First-principles data

a-InGaO (In:Ga = 3:1), In atom (bonded to 5 O; 2.85 Å from the defect) at interstitial H (charge -1; as a hydroxyl; nearest metals In at 2.6 Å, In at 2.6 Å, In at 2.9 Å, In at 3.2 Å and In at 3.5 Å)
functional: HSE06 on r2SCAN geometries
remark: such values missed their lab check, which had only other elements; a learned potential made the glass; metals trap two of the electrons, and in HSE06 such forms are almost never as stable as charge +1; the sign means little, as η is near 1
C_Q(¹¹⁵In): 261 MHz